Calculated properties

- borosilicate glass with four B to 15 Si (modelled as Si30B8O72), reaction Si-O + HF → Si-F + H-O of one molecule with one Si-O bond, at one 1.63 Å bond picked as typical, with the attacked Si bonded to 4 O, and the leaving O to 2 Si at an angle of 126° to the bond: r²SCAN+rVV10 (remark: the glass is a bond-switching model) ΔZPE of the pre-reaction complex (vs. free molecule + bare glass) 0.07 eV, ΔZPE of reaction (vs. free molecule + bare glass) 0.10 eV
- hydrogenated a-SiCN containing 39 atom % H (Si₃₆N₂₂C₂₈H₅₄ supercell), reaction Si-N + HBr → Si-Br + H-N of one molecule with one Si-N bond, attack at Si 4-fold coordinated by N, leaving N 3-fold coordinated by Si at 112° and 127° to the reacting bond, one 1.79 Å bond chosen for low product energy: r²SCAN+rVV10 (remark: the glass is a bond-switching model) ΔZPE of the pre-reaction complex (vs. free molecule + bare glass) 0.03 eV, ZPE correction to the barrier measured from the separated reactants (free gas and empty glass) -0.02 eV, ΔZPE of reaction (vs. free molecule + bare glass) 0.17 eV
- phosphosilicate glass (P/Si molar ratio 0.125, simulated as Si₃₂P₄O₇₄), reaction Si-O + NH3 → Si-NH2 + H-O of one molecule with one Si-O bond, single typical site: bond length 1.61 Å, Si under attack with 4 O neighbors, departing O with 2 Si neighbors and a bond angle of 156°: r²SCAN+rVV10 (remark: the glass is a bond-switching model) ΔZPE of the pre-reaction complex (vs. free molecule + bare glass) 0.10 eV
- Na₂Si₂O₅ (amorphous), reaction Si-O + H2O → Si-OH + H-O of one molecule with one Si-O bond, for cleavage of an individual 1.57 Å Si–O bond chosen for a low-lying transition state, target Si bearing 4 O, departing O shared by 1 Si and 3 Na at 119°, 119° and 120° to that bond: r²SCAN+rVV10 (remark: a learned potential made the glass; other bonds change too) ΔZPE of the pre-reaction complex (vs. free molecule + bare glass) 0.11 eV
- OSG network (SiCOH) of composition Si₃₂C₁₆O₄₈H₃₂ whose bridging units are 25% CH₂, reaction Si-O + NH3 → Si-NH2 + H-O of one molecule with one Si-O bond, one site chosen for a low-lying TS, d(Si–O) = 1.62 Å, ∠Si–O–Si = 135°, 4 O on the attacked Si, 2 Si on the leaving O: r²SCAN+rVV10 (remark: the glass is a bond-switching model) ΔZPE of the pre-reaction complex (vs. free molecule + bare glass) 0.13 eV, ZPE correction to the barrier measured from the separated reactants (free gas and empty glass) 0.04 eV, ΔZPE of reaction (vs. free molecule + bare glass) 0.08 eV
- amorphous TiO2, reaction Ti-O + H2O → Ti-OH + H-O of one molecule with one Ti-O bond, at one 1.88 Å bond picked for a low transition state, with the attacked Ti bonded to 5 O, and the leaving O to 3 Ti at angles of 101° and 127° to the bond: r²SCAN+rVV10 (remark: a learned potential made the glass; other bonds change too) ΔZPE of the pre-reaction complex (vs. free molecule + bare glass) 0.12 eV
- organosilicate glass (SiCOH) with CH3/Si = 2/3 (Si₂₇C₁₈O₄₅H₅₄ model), reaction Si-O + HBr → Si-Br + H-O of one molecule with one Si-O bond, single typical site: bond length 1.62 Å, Si under attack with 4 O neighbors, departing O with 2 Si neighbors and a bond angle of 139°: r²SCAN+rVV10 (remark: the glass is a bond-switching model) ΔZPE of the pre-reaction complex (vs. free molecule + bare glass) 0.05 eV, ΔZPE of reaction (vs. free molecule + bare glass) 0.13 eV
- amorphous SiBCN (hydrogen content 8 at.%, cell composition Si₂₈B₂₄N₅₄C₈H₁₀), reaction B-N + H2O → B-OH + H-N of one molecule with one B-N bond, at one 1.44 Å bond picked for a low product, with the attacked B bonded to 2 N and 1 C, and the leaving N to 1 H and 2 B at angles of 104° and 114° to the bond: r²SCAN+rVV10 (remark: the glass is a bond-switching model; this glass's gap and easiest reactions may be those of defects) ΔZPE of the pre-reaction complex (vs. free molecule + bare glass) 0.11 eV, ZPE correction to the barrier measured from the separated reactants (free gas and empty glass) 0.02 eV, ΔZPE of reaction (vs. free molecule + bare glass) 0.13 eV